Fe3NiSi4 in R3, rhombohedral by DFT (r2SCAN) -> bulk modulus 226 GPa
La3ScO in Pm-3m by r²SCAN+rVV10 -> bulk modulus 60 GPa
P4ScY3 in Cmmm, orthorhombic by DFT (r2SCAN) -> bulk modulus 92 GPa
H4K2Mg in I4/mmm, tetragonal by DFT (r2SCAN) -> bulk modulus 24 GPa
BiMnIn2Se6 in C2/c by r²SCAN+rVV10 -> bulk modulus 49 GPa
ordered Ba0.5Sr0.5As in P-62m, hexagonal by r²SCAN+rVV10 -> bulk modulus 40 GPa
o-MoPRu by DFT (r2SCAN) -> bulk modulus 277 GPa
In4Mg3Ni2 in C2/m, monoclinic by DFT (r2SCAN) -> bulk modulus 53 GPa
La2O5Zn2 in Pnma, orthorhombic by DFT (r2SCAN) -> bulk modulus 124 GPa
AgCaF6Ga in P-31c, trigonal by DFT (r2SCAN) -> bulk modulus 49 GPa
PtRh2Sc4Zn in R-3m, rhombohedral by DFT (r2SCAN) -> bulk modulus 130 GPa
Al3Ru4Ti in I4/mmm, tetragonal by DFT (r2SCAN) -> bulk modulus 224 GPa
Cu4HfMg in F-43m, cubic by DFT (r2SCAN) -> bulk modulus 133 GPa
AsBaSn in P4/nmm, tetragonal by r²SCAN+rVV10 -> bulk modulus 37 GPa
MgRh2Si in Fm-3m, cubic by DFT (r2SCAN) -> bulk modulus 201 GPa
Y8P3SeS4 in R-3m by DFT (r2SCAN) -> bulk modulus 91 GPa